Calculated properties

HSE run on β-Ga₂O₃ (#12), complex formed by O-site N and O-site S (NO–SO), charge 0, spin 1/2, on the O site with 3 Ga at a mean 1.91 Å and the O site with 3 Ga at a mean 1.87 Å, about C1 symmetry, nucleus: Ga with 4 O at 1.83 to 1.86 Å, 3.29 Å from the atom with the most spin (remark: this charge is never the stable one; the sign means little, as η is near 1) finished: ⁶⁹Ga quadrupole coupling constant = -14.5 MHz, asymmetry of the EFG tensor = 0.96
r2SCAN on HSE06 geometries run on wurtzite GaN (#186), Ga-site Ca (CaGa), charge +1, spin 1, about Cs symmetry, nucleus: Ga with 4 N at 1.93 to 1.95 Å, 3.4 Å from the atom with the most spin, mean of 2 alike finished: ⁶⁹Ga quadrupole coupling constant = -3.35 MHz, Voronoi atomic spin population ρ = -0.002 electrons